Computed values

atomic Cl adsorbed on GaN(0001), with three F for every four top Ga atoms, 0.95/nm² coverage; r²SCAN+rVV10 (remark: a self-trapped state could be lower; the gap nearly closes, so it's sensitive to the cell and method; the slab has an unscreened polarization field; a bond of the surface opens); deformation energy of the surface: 1.23 eV; interaction energy of the deformed adsorbate and surface: -3.09 eV; nonlocal dispersion component of E_ads: -0.23 eV; ΔZPVE upon adsorption: 0.03 eV; maximum harmonic frequency of the adsorbate: 292 1/cm
TiCl4 adsorbed on chlorinated α-Al2O3(0001), with 5.1 terminal Cl and 5.1 bridging OH per nm², adsorbed as the whole molecule, 0.73 per square nanometre; r²SCAN+rVV10; deformation energy of the surface: 0.00 eV; adsorbate deformation energy: 0.00 eV; interaction energy of the deformed adsorbate and surface: -0.26 eV; nonlocal dispersion component of E_ads: -0.20 eV; ΔZPVE upon adsorption: 0.01 eV; maximum harmonic frequency of the adsorbate: 505 1/cm
pyridine adsorbed on bare anatase TiO2(101), adsorbed as the whole molecule, 0.86 per square nanometre; r²SCAN+rVV10; deformation energy of the surface: 0.25 eV; adsorbate deformation energy: 0.02 eV; interaction energy of the deformed adsorbate and surface: -1.62 eV; nonlocal dispersion component of E_ads: -0.30 eV
NO adsorbed on clean Si(100)-(2×2), primitive cell, buckled dimers, adsorbed as the whole molecule, 0.85 per square nanometre; r²SCAN+rVV10; deformation energy of the surface: 1.32 eV; adsorbate deformation energy: 2.88 eV; interaction energy of the deformed adsorbate and surface: -6.42 eV; nonlocal dispersion component of E_ads: -0.13 eV; ΔZPVE upon adsorption: 0.06 eV; maximum harmonic frequency of the adsorbate: 848 1/cm
BMe3 adsorbed on α-quartz SiO2(0001) with 9.7 geminal silanols per nm², coverage 0.70 per nm², intact; r²SCAN+rVV10; deformation energy of the surface: 0.01 eV; adsorbate deformation energy: 0.05 eV; interaction energy of the deformed adsorbate and surface: -0.44 eV; nonlocal dispersion component of E_ads: -0.25 eV
ZrCp(NMe2)3 adsorbed on Si0.5Ge0.5(100)-(2×1), with one H on each dimer atom, adsorbed as the whole molecule, 0.82 per square nanometre; r²SCAN+rVV10 (remark: one random arrangement of the alloy); deformation energy of the surface: 0.01 eV; adsorbate deformation energy: 0.02 eV; interaction energy of the deformed adsorbate and surface: -0.70 eV; nonlocal dispersion component of E_ads: -0.55 eV
N2/TiN(100), clean surface, adsorbed as the whole molecule, 0.86 per square nanometre; r²SCAN+rVV10 (remark: the program warned about an electronic state); deformation energy of the surface: 0.10 eV; adsorbate deformation energy: 0.02 eV; interaction energy of the deformed adsorbate and surface: -0.66 eV; nonlocal dispersion component of E_ads: -0.13 eV; ΔZPVE upon adsorption: 0.04 eV; maximum harmonic frequency of the adsorbate: 2208 1/cm
La(iPrCp)3 adsorbed on bare Cu(111), coverage 0.67 per nm², intact; r²SCAN+rVV10; deformation energy of the surface: 0.06 eV; adsorbate deformation energy: 0.28 eV; interaction energy of the deformed adsorbate and surface: -2.23 eV; nonlocal dispersion component of E_ads: -1.28 eV
trisilylamine adsorbed on fluorinated monoclinic HfO2(-111), with 18.3 F per nm², adsorbed as the whole molecule, 0.76 per square nanometre; r²SCAN+rVV10 (remark: the surface is metastable, as it has a lower form; a bond of the surface opens); deformation energy of the surface: 0.27 eV; adsorbate deformation energy: 0.12 eV; interaction energy of the deformed adsorbate and surface: -1.07 eV; nonlocal dispersion component of E_ads: -0.40 eV
BCl3/freestanding 1L-MoS2 with V_S in the top S plane at a concentration of 1 per 16 sites of that plane, adsorbed as the whole molecule, 0.72 per square nanometre; r²SCAN+rVV10; deformation energy of the surface: 0.00 eV; adsorbate deformation energy: 0.00 eV; interaction energy of the deformed adsorbate and surface: -0.40 eV; nonlocal dispersion component of E_ads: -0.28 eV; ΔZPVE upon adsorption: 0.01 eV; maximum harmonic frequency of the adsorbate: 943 1/cm
imidazole adsorbed on 4H-SiC(0001), with one OH on each top Si atom, coverage 1.02 per nm², intact; r²SCAN+rVV10 (remark: an idealized termination); deformation energy of the surface: 0.21 eV; adsorbate deformation energy: 0.01 eV; interaction energy of the deformed adsorbate and surface: -0.73 eV; nonlocal dispersion component of E_ads: -0.25 eV
SiH4/β-Si3N4(10-10) adsorption system with site densities of 4.5 per nm² for NH2 and 4.5 per nm² for NH, adsorbed as the whole molecule, 0.76 per square nanometre; r²SCAN+rVV10; deformation energy of the surface: 0.01 eV; adsorbate deformation energy: 0.01 eV; interaction energy of the deformed adsorbate and surface: -0.31 eV; nonlocal dispersion component of E_ads: -0.18 eV; ΔZPVE upon adsorption: 0.04 eV; maximum harmonic frequency of the adsorbate: 2263 1/cm
CF4/Ta(110), clean surface, adsorbed as the whole molecule, 0.81 per square nanometre; r²SCAN+rVV10 (remark: the program warned about an electronic state); deformation energy of the surface: 0.00 eV; adsorbate deformation energy: 0.00 eV; interaction energy of the deformed adsorbate and surface: -0.18 eV; nonlocal dispersion component of E_ads: -0.15 eV; ΔZPVE upon adsorption: 0.01 eV; maximum harmonic frequency of the adsorbate: 1242 1/cm
atomic chlorine adsorbed on the clean (111) facet of Rh, 1.01/nm² coverage; r²SCAN+rVV10; deformation energy of the surface: 0.10 eV; interaction energy of the deformed adsorbate and surface: -3.88 eV; nonlocal dispersion component of E_ads: -0.20 eV; ΔZPVE upon adsorption: 0.03 eV; maximum harmonic frequency of the adsorbate: 266 1/cm
adsorbed H2O2 on a bare monoclinic ZrO2 (-111) surface, adsorbed as the whole molecule, 0.75 per square nanometre; r²SCAN+rVV10 (remark: at best metastable, as a reacted form is lower in r2SCAN+rVV10); deformation energy of the surface: 0.29 eV; adsorbate deformation energy: 0.19 eV; interaction energy of the deformed adsorbate and surface: -1.98 eV; nonlocal dispersion component of E_ads: -0.20 eV; ΔZPVE upon adsorption: 0.05 eV; maximum harmonic frequency of the adsorbate: 3275 1/cm
SiMe2Cl2 adsorbed on bare NiSi(010), in the setting Pnma, whose b is the shortest axis, adsorbed as the whole molecule, 0.89 per square nanometre; r²SCAN+rVV10 (remark: the thin slab distorts; the surface is metastable, as it has a lower form; at best metastable, as a reacted form is lower in r2SCAN+rVV10); deformation energy of the surface: 0.09 eV; adsorbate deformation energy: 0.02 eV; interaction energy of the deformed adsorbate and surface: -0.81 eV; nonlocal dispersion component of E_ads: -0.40 eV